{"compound": "aqueous cleavage of the Si-H bond of Si-H on the dimer of a nine-atom cage cut from Si(100) and capped with H (a cluster model of silicon) by water", "system": "neat H₂O, associative path, 3 added explicit H₂O", "method": "LC-ωPBE-D3(BJ)/SMD//B3LYP-D4", "remark": "this method missed its lab check; the change with temperature is unreliable", "log10 of the per-bond transition state theory rate in s⁻¹ at 80 °C in pure H2O": -9.3, "log10 of the per-bond transition state theory rate in s⁻¹ at 160 °C in pure H2O": -6.9}
{"compound": "H3O⁺-promoted hydrolysis of the Si–Cl bond of SiCl(OH)2-Cl in aqueous acid", "system": "extra explicit waters: 3, etchant: 1 M, mechanism: associative", "method": "DLPNO-CCSD(T)/CBS//B3LYP-D4 plus ωB97M-V/SMD solvation", "remark": "this method missed its lab check; the change with temperature is unreliable; probably too high, as the hydronium must stay beside the bond", "lg(k/s⁻¹) per bond from Eyring theory at 80 °C and c(etchant) = 1 mol/L": 0.6, "lg(k/s⁻¹) per bond from Eyring theory at 160 °C and c(etchant) = 1 mol/L": 1.0}
{"compound": "aqueous cleavage of the B-O bond of [B(OH)2F-OSiH3]⁻ (a cluster model of borosilicate glass) by water", "system": "3 further explicit waters, in pure water, dissociative path", "method": "r2SCAN-D4/SMD//B3LYP-D4", "remark": "this method missed its lab check; the change with temperature is unreliable", "log10 of the per-bond transition state theory rate in s⁻¹ at 80 °C in pure H2O": 4.3, "log10 of the per-bond transition state theory rate in s⁻¹ at 160 °C in pure H2O": 4.4}
{"compound": "the aqueous oxidation of the Ge-Sn bond of GeF3-SnH3 (a cluster model of GeSn) by H2O2", "system": "3 further explicit waters, etchant at 1 mol/L, multistep oxidation", "method": "PBE0-D3(BJ)/SMD//B3LYP-D4", "remark": "this method missed its lab check; the change with temperature is unreliable", "lg(k/s⁻¹) per bond from Eyring theory at 80 °C and c(etchant) = 1 mol/L": -1.8}
{"compound": "aqueous cleavage of the Zn-O bond of Zn(OH)(H2O)2-OZn(OH)(H2O)2 (a cluster model of an oxide of In, Ga, Zn or Sn, such as IGZO or ITO) by acetic acid", "system": "3 additional explicit water molecules, 1 M etchant, pathway in which the metal first binds the incoming group", "method": "ωB97M-V/C-PCM//B3LYP-D4", "remark": "this method missed its lab check; the change with temperature is unreliable; the metal has fewer neighbors than in many solids, so may react far more easily than its film; the metal may hold too few waters; ωB97M-V's barriers on metals are below measured ones; forms with a further bridge, which can be much lower, were left out", "lg(k/s⁻¹) per bond from Eyring theory at 80 °C and c(etchant) = 1 mol/L": 8.1}
{"compound": "the aqueous cleavage of the Si-N bond of Si(NH2)3-N(SiH3)2 (a cluster model of silicon nitride) by HF2⁻", "system": "3 further explicit waters, etchant at 1 mol/L, associative path", "method": "r2SCAN-D4/SMD//B3LYP-D4", "remark": "this method missed its lab check; the change with temperature is unreliable; probably overstates the barrier, as another protonated group would leave first; ωB97M-V's Si-N barriers are far below those from measured etch rates", "lg(k/s⁻¹) per bond from Eyring theory at 80 °C and c(etchant) = 1 mol/L": 1.5}
{"compound": "the aqueous cleavage of the Si-N bond of Si(OH)2F-NHSiH3 (a cluster model of silicon nitride) by water (helped by H3PO4)", "system": "3 further explicit waters, etchant at 1 mol/L, associative path", "method": "r2SCAN-D4/SMD//B3LYP-D4", "remark": "this method missed its lab check; the change with temperature is unreliable; ωB97M-V's Si-N barriers are far below those from measured etch rates", "lg(k/s⁻¹) per bond from Eyring theory at 80 °C and c(etchant) = 1 mol/L": 6.5, "lg(k/s⁻¹) per bond from Eyring theory at 160 °C and c(etchant) = 1 mol/L": 5.8}
{"compound": "the aqueous cleavage of the Ga-O bond of Ga(OH)2(H2O)-OSn(OH)3 (a cluster model of an oxide of In, Ga, Zn or Sn, such as IGZO or ITO) by F⁻", "system": "3 further explicit waters, etchant at 1 mol/L, a path on which the metal first binds the new group", "method": "ωB97M-V/C-PCM//B3LYP-D4", "remark": "this method missed its lab check; the change with temperature is unreliable; the metal has fewer neighbors than in many solids, so may react far more easily than its film; the metal may hold too few waters; ωB97M-V's barriers on metals are below measured ones; forms with a further bridge, which can be much lower, were left out", "lg(k/s⁻¹) per bond from Eyring theory at 80 °C and c(etchant) = 1 mol/L": 9.4}
{"compound": "splitting of the Si(OH)F-Si bond by HF at a (100)-type edge atom of a water-solvated ten-atom silicon cage with dangling bonds saturated by hydrogen", "system": "extra explicit waters: 3, etchant: 1 M, mechanism: associative", "method": "LC-ωPBE-D3(BJ)/SMD//B3LYP-D4", "remark": "this method missed its lab check; the change with temperature is unreliable", "lg(k/s⁻¹) per bond from Eyring theory at 80 °C and c(etchant) = 1 mol/L": 0.6}
{"compound": "In–N bond cleavage in InCl2(H2O)-NH2 (a cluster model of InN) by HBr in aqueous solution", "system": "3 additional explicit water molecules, 1 M preassociated etchant, incoming ligand binds to the metal first", "method": "PBE0-D3(BJ)/SMD//B3LYP-D4", "remark": "this method missed its lab check; the change with temperature is unreliable; the metal has fewer neighbors than in many solids, so may react far more easily than its film; the metal may hold too few waters; ωB97M-V's barriers on metals are below measured ones", "log10 of the Eyring rate constant per bond (s⁻¹) at 80 °C and 1 M preassociated etchant": 5.4}
{"compound": "aqueous cleavage of the Si-Si bond of Si(OH)3-SiH2BH3⁻ (a cluster model of boron-doped silicon) by HF", "system": "extra explicit waters: 3, etchant: 1 M, mechanism: associative", "method": "LC-ωPBE-D3(BJ)/SMD//B3LYP-D4", "remark": "this method missed its lab check; the change with temperature is unreliable", "lg(k/s⁻¹) per bond from Eyring theory at 80 °C and c(etchant) = 1 mol/L": -16.9}
{"compound": "wet-etch step in which HF(aq) with HCl(aq) cleaves the Si-Si bond of SiH(SiH3)2-SiH3 (cluster model of Si)", "system": "3 extra explicit H2O, [preassociated etchant] = 1 M, direct route, no adduct", "method": "ωB97M-V/C-PCM//B3LYP-D4", "remark": "this method missed its lab check; the change with temperature is unreliable", "log10 of the Eyring rate constant per bond (s⁻¹) at 80 °C and 1 M preassociated etchant": -9.4}
{"compound": "the aqueous cleavage of the P-O bond of [P(O)(OH)2-OP(O)2(OH)]⁻ by water", "system": "3 further explicit waters, in pure water, direct path with no adduct", "method": "ωB97M-V/C-PCM//B3LYP-D4", "remark": "this method missed its lab check; the change with temperature is unreliable", "log10 of the per-bond transition state theory rate in s⁻¹ at 80 °C in pure H2O": -6.3, "log10 of the per-bond transition state theory rate in s⁻¹ at 160 °C in pure H2O": -3.2}
{"compound": "breaking of the germanium-germanium bond in GeH(OH)2-GeH3 (a molecular model of germanium) by liquid water", "system": "direct mechanism in pure water, no adduct, 3 extra explicit H2O", "method": "ωB97M-V/C-PCM//B3LYP-D4", "remark": "this method missed its lab check; the change with temperature is unreliable; ωB97M-V's barriers for Ge and SiGe are far above those from measured etch rates", "log10 of the per-bond transition state theory rate in s⁻¹ at 80 °C in pure H2O": -10.7, "log10 of the per-bond transition state theory rate in s⁻¹ at 160 °C in pure H2O": -7.9}
{"compound": "the aqueous cleavage of the Si-O bond of Si(OH)3-OH by acid hydrolysis with H3O⁺", "system": "3 further explicit waters, etchant at 1 mol/L, associative path", "method": "r2SCAN-D4/SMD//B3LYP-D4", "remark": "this method missed its lab check; the change with temperature is unreliable; probably too high, as the hydronium must stay beside the bond", "lg(k/s⁻¹) per bond from Eyring theory at 80 °C and c(etchant) = 1 mol/L": 1.8, "lg(k/s⁻¹) per bond from Eyring theory at 160 °C and c(etchant) = 1 mol/L": 2.3}
{"compound": "Ge–Ge oxidation by H2O2(aq) in the Ge(GeH3)3-GeH3 cluster model of Ge", "system": "3 extra explicit waters, c(etchant) = 1 mol/L, oxidation in one step", "method": "LC-ωPBE-D3(BJ)/SMD//B3LYP-D4", "remark": "this method missed its lab check; the change with temperature is unreliable; B3LYP-D4 and ωB97M-V disagree, so the saddle may be misplaced; ωB97M-V's barriers for Ge and SiGe are far above those from measured etch rates", "lg(k/s⁻¹) per bond from Eyring theory at 80 °C and c(etchant) = 1 mol/L": -19.8}
{"compound": "the aqueous cleavage of the Si-O bond of Si(OH)3-OH by two HF", "system": "3 further explicit waters, etchant at 1 mol/L, its parts already together, associative path", "method": "r2SCAN-D4/SMD//B3LYP-D4", "remark": "this method missed its lab check; the change with temperature is unreliable", "log10 of the Eyring rate constant per bond (s⁻¹) at 80 °C and 1 M preassociated etchant": 3.9}
{"compound": "aq. H2O2 oxidation of GeF3-SiH3 (Ge-Si bond, SiGe cluster model)", "system": "3 additional explicit water molecules, 1 M etchant, stepwise oxidation", "method": "ωB97M-V/C-PCM//B3LYP-D4", "remark": "this method missed its lab check; the change with temperature is unreliable; another path, with a much lower barrier, may be taken instead; ωB97M-V's barriers for Ge and SiGe are far above those from measured etch rates", "lg(k/s⁻¹) per bond from Eyring theory at 80 °C and c(etchant) = 1 mol/L": 3.2}
{"compound": "aqueous cleavage of the P-O bond of PO(OH)2-OPO(OH)2 (a cluster model of phosphosilicate glass) by F⁻", "system": "extra explicit waters: 3, etchant: 1 M, mechanism: associative", "method": "r2SCAN-D4/SMD//B3LYP-D4", "remark": "this method missed its lab check; the change with temperature is unreliable", "lg(k/s⁻¹) per bond from Eyring theory at 80 °C and c(etchant) = 1 mol/L": 0.0}
{"compound": "In–As bond cleavage in In(OH)2(H2O)-AsH2 (a cluster model of InAs) by HCl in aqueous solution", "system": "3 additional explicit water molecules, 1 M preassociated etchant, incoming ligand binds to the metal first", "method": "PBE0-D3(BJ)/SMD//B3LYP-D4", "remark": "this method missed its lab check; the change with temperature is unreliable; the metal has fewer neighbors than in many solids, so may react far more easily than its film; the metal may hold too few waters; ωB97M-V's barriers on metals are below measured ones", "log10 of the Eyring rate constant per bond (s⁻¹) at 80 °C and 1 M preassociated etchant": -1.1}
{"compound": "Ga–O bond cleavage in GaF2(H2O)-OGa(OH)2(H2O) (a cluster model of Ga2O3) by HF together with H3O⁺ in aqueous solution", "system": "3 additional explicit water molecules, 1 M preassociated etchant, incoming ligand binds to the metal first", "method": "LC-ωPBE-D3(BJ)/SMD//B3LYP-D4", "remark": "this method missed its lab check; the change with temperature is unreliable; the metal has fewer neighbors than in many solids, so may react far more easily than its film; the metal may hold too few waters; ωB97M-V's barriers on metals are below measured ones; forms with a further bridge, which can be much lower, were left out", "log10 of the Eyring rate constant per bond (s⁻¹) at 80 °C and 1 M preassociated etchant": 7.8}
{"compound": "hydrolytic Si–N scission by the acid H3O⁺(aq) in a Si(NH2)2F-NHSiH3 cluster representing silicon nitride", "system": "extra explicit waters: 3, etchant: 1 M, mechanism: associative", "method": "PBE0-D3(BJ)/SMD//B3LYP-D4", "remark": "this method missed its lab check; the change with temperature is unreliable; probably overstates the barrier, as another protonated group would leave first; ωB97M-V's Si-N barriers are far below those from measured etch rates", "lg(k/s⁻¹) per bond from Eyring theory at 80 °C and c(etchant) = 1 mol/L": 8.1, "lg(k/s⁻¹) per bond from Eyring theory at 160 °C and c(etchant) = 1 mol/L": 8.6}
{"compound": "aqueous-phase scission of the silicon–oxygen bond in Si(OSiH3)F2-OSiH3 (a molecular model for SiO2) by the OH⁻ ion", "system": "extra explicit waters: 3, etchant: 1 M, mechanism: associative", "method": "ωB97M-V/C-PCM//B3LYP-D4", "remark": "this method missed its lab check; the change with temperature is unreliable", "lg(k/s⁻¹) per bond from Eyring theory at 80 °C and c(etchant) = 1 mol/L": 3.4}
{"compound": "solution-phase oxidation by ClO⁻ of the Si–Si linkage in Si(SiH3)2(OH)–SiH3 (a cluster mimicking silicon, with water as solvent)", "system": "3 additional explicit water molecules, 1 M etchant, stepwise oxidation", "method": "ωB97M-V/C-PCM//B3LYP-D4", "remark": "this method missed its lab check; the change with temperature is unreliable", "lg(k/s⁻¹) per bond from Eyring theory at 80 °C and c(etchant) = 1 mol/L": 5.3}
{"compound": "Si–N bond-breaking reaction between H2F3⁻ and a cluster mimicking silicon nitride (Si(NH2)2F-NHSiH3) under aqueous conditions", "system": "extra explicit waters: 3, etchant: 1 M, mechanism: associative", "method": "LC-ωPBE-D3(BJ)/SMD//B3LYP-D4", "remark": "this method missed its lab check; the change with temperature is unreliable; probably overstates the barrier, as another protonated group would leave first; ωB97M-V's Si-N barriers are far below those from measured etch rates", "lg(k/s⁻¹) per bond from Eyring theory at 80 °C and c(etchant) = 1 mol/L": 5.5}
{"compound": "the aqueous cleavage of the Hf-O bond of Hf(OH)3-OHf(OH)3 (a cluster model of HfO2) by two HF", "system": "3 further explicit waters, etchant at 1 mol/L, its parts already together, a path on which the metal first binds the new group", "method": "ωB97M-V/C-PCM//B3LYP-D4", "remark": "this method missed its lab check; the change with temperature is unreliable; the metal has fewer neighbors than in many solids, so may react far more easily than its film; the metal may hold too few waters; ωB97M-V's barriers on metals are below measured ones; forms with a further bridge, which can be much lower, were left out", "log10 of the Eyring rate constant per bond (s⁻¹) at 80 °C and 1 M preassociated etchant": 1.5}
{"compound": "the aqueous cleavage of the Si-N bond of Si(OH)3-NHBH2 (a cluster model of SiBN) by H3PO4", "system": "3 further explicit waters, etchant at 1 mol/L, direct path with no adduct", "method": "PBE0-D3(BJ)/SMD//B3LYP-D4", "remark": "this method missed its lab check; the change with temperature is unreliable; ωB97M-V's Si-N barriers are far below those from measured etch rates", "lg(k/s⁻¹) per bond from Eyring theory at 80 °C and c(etchant) = 1 mol/L": -3.9, "lg(k/s⁻¹) per bond from Eyring theory at 160 °C and c(etchant) = 1 mol/L": -2.6}
{"compound": "bond-cleaving attack of HF, accompanied by AcOH, on the Si–N bond of the Si3N4 cluster model SiF3-N(SiH3)2 in water", "system": "with 3 extra water molecules treated explicitly, 1 mol L⁻¹ preassembled etchant, via an associative pathway", "method": "ωB97M-V/C-PCM//B3LYP-D4", "remark": "this method missed its lab check; the change with temperature is unreliable; ωB97M-V's Si-N barriers are far below those from measured etch rates", "log10 of the Eyring rate constant per bond (s⁻¹) at 80 °C and 1 M preassociated etchant": 5.4}
{"compound": "aqueous etch step in which H2O, aided by ethylenediamine (en), breaks the Si-O bond of the SiO2 model cluster Si(OH)2F-OSiH3", "system": "extra explicit waters: 3, etchant: 1 M, mechanism: associative", "method": "PBE0-D3(BJ)/SMD//B3LYP-D4", "remark": "this method missed its lab check; the change with temperature is unreliable", "lg(k/s⁻¹) per bond from Eyring theory at 80 °C and c(etchant) = 1 mol/L": 5.5}
{"compound": "Si–N bond-breaking reaction between HF2⁻ and a cluster mimicking silicon nitride (Si(NH2)F2-N(SiH3)2) under aqueous conditions", "system": "extra explicit waters: 3, etchant: 1 M, mechanism: associative", "method": "ωB97M-V/C-PCM//B3LYP-D4", "remark": "this method missed its lab check; the change with temperature is unreliable; probably overstates the barrier, as another protonated group would leave first; ωB97M-V's Si-N barriers are far below those from measured etch rates", "lg(k/s⁻¹) per bond from Eyring theory at 80 °C and c(etchant) = 1 mol/L": 2.8}
{"compound": "splitting of the Si–N linkage of Si(NHSiH3)2F-NHSiH3 (a molecular model of silicon nitride) by a pair of HF molecules in aqueous media", "system": "with 3 extra water molecules treated explicitly, 1 mol L⁻¹ preassembled etchant, via an associative pathway", "method": "r2SCAN-D4/SMD//B3LYP-D4", "remark": "this method missed its lab check; the change with temperature is unreliable; ωB97M-V's Si-N barriers are far below those from measured etch rates", "log10 of the Eyring rate constant per bond (s⁻¹) at 80 °C and 1 M preassociated etchant": 5.2}
{"compound": "attack of aqueous F⁻, accompanied by NH4⁺, that breaks the Si–Si bond of the Si cluster model SiH2(SiH3)-SiH3", "system": "with 3 extra water molecules treated explicitly, 1 mol L⁻¹ preassembled etchant, via an associative pathway", "method": "r2SCAN-D4/SMD//B3LYP-D4", "remark": "this method missed its lab check; the change with temperature is unreliable", "log10 of the Eyring rate constant per bond (s⁻¹) at 80 °C and 1 M preassociated etchant": -4.4}